Task: estimate the hybrid DFT (HSE06) result for hexagonal Ga3PdPt2Mg3 (P-62m) (remark: doubtful).
Answer: D(E) averaged from about 0.2 eV below to about 0.2 eV above EF 0.248 states/eV per atom

Task: estimate the DFT (r2SCAN) result for La3YS6 (P3m1).
Answer: me* 0.84 m_0

Task: estimate the vdW-DF-cx result for cubic CuAuBa2 (Fm-3m) (remark: doubtful).
Answer: mean Fermi velocity ⟨vF⟩ 4.847 10⁵ m/s

Task: estimate the DFT (r2SCAN) result for TiSnTe4 (I-4).
Answer: enthalpy of formation -0.34 eV atom⁻¹

Task: estimate the hybrid DFT (HSE06) result for In4PAs2Sb (P-4m2).
Answer: compression modulus 56 GPa

Q: What does r2SCAN+rVV10 give for hexagonal SnMgS2 (P6_3mc)?
A: The hole conductivity effective mass (directional harmonic mean) is 0.766 m_0.

Task: estimate the PET-OMAD-S (machine-learned potential) result for orthorhombic CuCa2Si (Amm2).
Answer: Hill-averaged shear modulus GH 23.58 GPa, E_Hill 60.40 GPa, ν_VRH 0.281, longitudinal sound velocity vl (polycrystalline) 5.047 km/s, polycrystalline transverse sound velocity 2.785 km/s and Debye temperature ΘD from the average sound velocity 322.7 K

Q: What does DFT (r2SCAN) give for Mg2HgZn3O6 (P3m1)?
A: The enthalpy of formation is -1.77 eV atom⁻¹.

Q: What does DFT-PBEsol give for ScAuS2 (P3m1) (remark: without LO-TO splitting)?
A: The top zone-centre optical mode is 371 cm^-1.

Task: estimate the BEEF-vdW result for rhombohedral ordered HgSe0.75Te0.25 (R3m).
Answer: enthalpy of formation -0.06 eV atom⁻¹

Task: estimate the DFT (r2SCAN) result for BaCdO2 (Pnma).
Answer: lowest zone-center optical phonon frequency (negative if imaginary) 50.57 cm^-1, ⟨ε∞⟩ 4.651 and long-wavelength refractive index n∞ averaged over polarisation directions 2.157

Q: What does hybrid DFT (HSE06) give for tetragonal Au2AgLa (I4/mmm)?
A: The D(E) averaged from about 0.2 eV below to about 0.2 eV above EF is 0.444 states/eV per atom and the mean Fermi velocity ⟨vF⟩ is 7.215 10⁵ m/s.

Task: estimate the hybrid DFT (HSE06) result for monoclinic Bi2SrBaS5 (Cm).
Answer: theoretical VBM–CBM gap 2.04 eV

Q: What does DFT (r2SCAN) give for orthorhombic Ir3Mg (Imm2)?
A: The longest Mg–X distance (X = first-shell neighbor) is 2.813 Å.

Q: What does PET-MAD-S 1.6 (machine-learned potential) give for orthorhombic Ga3In2BP6 (Pmm2)?
A: The mean atomic volume is 20.3 Å³/atom.

Q: What does PET-OMAD-S (machine-learned potential) give for NbMoPd (P4/nmm)?
A: The compression modulus is 214 GPa.